Within hybrid DFT (HSE06), FeSbTe (P21/c) is found to have a theoretical smallest direct gap of 1.080 eV.
WTiS₄ (tungsten titanium sulfide) (Cm) was studied in vdW-DF-cx, where its theoretical band gap equals 0.00 eV.
Within hybrid DFT (HSE06), SrCu4Ge3 (P4/mmm) is found to have a volume of 17.4 Å³ per atom.
Within SevenNet-0 (machine-learned potential), Sn₂Ge (tin germanide) (Fm3̄m) is found to have a volume of 28.2 Å³ per atom.
CoAgBi₆ intermetallic (R3̄) was studied in DFT (PBEsol) (remark: without LO-TO splitting), where its top optical phonon equals 196 cm⁻¹.
Within GAM, SrSiF₆ (R3̄) is found to have an energy of formation of -3.49 eV per atom.
Within GFN1-xTB (tight binding), Ge₃Sn₈C (P3m1) (+3% equibiaxial strain in (0001)) (remark: doubtful: it relaxed to a cell whose proportions differ from the given one's by over 8%) is found to have a volume of 27.8 Å³ per atom.
Within DFT (PBEsol), Fe₇Sn intermetallic (I4/mmm) (under uniaxial strain of -3% in the [001] direction) is found to have a density of states within about 0.2 eV of the Fermi level of 0.925 states/eV per atom, a spin polarisation near the Fermi level of -15.74 %, a largest spin moment on one atom of 2.442 μB, a magnetocrystalline anisotropy (positive for an easy axis) of 0.040 meV/atom, a magnetocrystalline anisotropy per volume (positive for an easy axis) of 0.530 MJ/m³ and an orbital moment of the most magnetic element of 0.056 μB.
Within DFT (r2SCAN), Sr₂Mn₂CP₂ (C2/m) is found to have a volume of 17.7 Å³ per atom.
Within Stillinger-Weber (force field), CdZn3S3Te (R3m) is found to have an elastic constant C44 of 30.62 GPa, a Poisson's ratio (Hill average) of 0.309, a longitudinal speed of sound in a polycrystal of 4.964 km/s, a transverse speed of sound in a polycrystal of 2.611 km/s and an elastic Debye temperature of 304.8 K.
MoIr₃Co₂ intermetallic (P6̄m2) (in the unit cell of MoCu₃Co₂) was studied in DFT (PBEsol), where its density of states within about 0.2 eV of the Fermi level equals 0.967 states/eV per atom, its spin polarisation near the Fermi level equals 2.42 % and its largest spin moment on one atom equals 1.356 μB.
HfNbCSi (P3̄m1) was studied in SOGGA, where its volume equals 14.3 Å³ per atom.
Within MS-B86bl, MgCoIrSn intermetallic (F4̄3m) (in the unit cell of MgRuIrSn) is found to have a density of states within about 0.2 eV of the Fermi level of 0.459 states/eV per atom, a mean Fermi velocity of 5.740 10⁵ m/s, a spin polarisation near the Fermi level of 0.89 % and a largest spin moment on one atom of 1.337 μB.
SrRhAs (strontium rhodium arsenide) (P2₁3) was studied in rev-vdW-DF2, where its density of states within about 0.4 eV of the Fermi level equals 0.337 states/eV per atom.
Nb3Mo13 (Amm2) (at 20 GPa) was studied in hybrid DFT (HSE06), where its density of states within about 0.4 eV of the Fermi level equals 0.420 states/eV per atom.
Within HSE06+D3, SeO2Cl2 (Fdd2) (at 8 GPa) is found to have a volume of 17.1 Å³ per atom.
In₃GaBN₅ (R3m) was studied in PET-OMat-S (machine-learned potential), where its lowest optical phonon at the zone centre (negative if imaginary) equals -228.3 cm⁻¹.
Within HSE06+BSE, C4H8N10O8 (P-1) (+1.6% biaxial strain in the (010) plane, other dimensions held) is found to have a binding energy of the lowest direct exciton of 2.253 eV and an energy of the lowest bright exciton of 2.144 eV.
CoRhAu intermetallic (P4/nmm) was studied in LDA (VWN), where its net moment equals 0.63 μB per atom.
Within PET-OMat-S (machine-learned potential), Ba₄CuAuSb₂ (barium copper gold antimonide) (P4/mmm) is found to have a volume of 35.9 Å³ per atom.
Na₂SiS₃ (C2/m) was studied in DFT (r2SCAN) (remark: doubtful), where its hole mass (harmonic mean over directions) equals 1.538 m_e.
Within hybrid DFT (HSE06), AgCuIn2S4 (I-42m) (+3.38% shear strain between [001] and [110]) is found to have a theoretical smallest direct gap of 1.205 eV, a median energy of the optical transitions of 6.512 eV, an energy relative to the unstrained cell of 2.410 meV/atom and a shear stress of 1.012 GPa.
Within GFN1-xTB (tight binding), B₅NPAs₃ (Imm2) is found to have a volume of 11.4 Å³ per atom.
Within DFT (PBEsol), Zr₂Ti₃Ge₄ (zirconium titanium germanide) (P2₁/c) (at a pressure of 8 GPa) is found to have a volume of 15.9 Å³ per atom.
Ca₂MgNi₄Sn₃ intermetallic (P4̄m2) was studied in LAK, where its density of states within about 0.2 eV of the Fermi level equals 0.618 states/eV per atom.
Within DFT (r2SCAN), NbS2H (R3m) (remark: doubtful: it includes the strain energy of another functional's geometry) is found to have an energy of formation of -1.00 eV per atom.
TaCoCu4 (F-43m) was studied in DFT (r2SCAN), where its energy of formation equals 0.12 eV per atom.
Within DFT (PBEsol), AgAlGeS4 (I-4) is found to have an onset of strong absorption (10 per μm) of 2.444 eV, a reflectance at 589 nm of 25.62 %, a refractive index at 589 nm of 3.050, an extinction coefficient at 589 nm of 0.012, a refractive index at 193 nm of 2.253 and an extinction coefficient at 193 nm of 1.749.
coesite (SiO₂) (C2/c) (ε_biax = +2% in the (100) plane, all other strains zero) was studied in DFT (PBEsol), where its mean electron mass equals 0.47 electron masses. In the lab, SiO2 (amorphous) shows an electron mass of 0.5 m_e (film, tunnelling effective mass, thermally grown thin oxide, Fowler-Nordheim tunnelling).
CrHg₃ intermetallic (I4/mmm) was studied in DFT (PBEsol) (remark: not the ground state), where its volume equals 20.1 Å³ per atom.
Within SCAN, CdSnTe2 (P4/mmm) is found to have a density of states within about 0.2 eV of the Fermi level of 0.211 states/eV per atom and a mean Fermi velocity of 6.620 10⁵ m/s.
Pd₈Pb₂Bi intermetallic (C2/m) was studied in DFT (r2SCAN), where its energy of formation equals -0.25 eV per atom.